Computed values

reaction Ir(hfac)(CO)2(g) + 5 HCOOH(g) → Ir(s) + 2 CO2(g) + 10 CO(g) + 5/2 H2(g) + 6 HF(g), hfac: hexafluoroacetylacetonate; RPBE//rev-vdW-DF2 (remark: this method missed its lab check, putting depositions too far uphill); electronic reaction energy 4.96 eV; reaction free energy with each gas at 1 bar (200 °C) -6.52 eV; reaction free energy with each gas at 1 bar (300 °C) -8.62 eV; reaction free energy with each gas at 1 bar (400 °C) -10.73 eV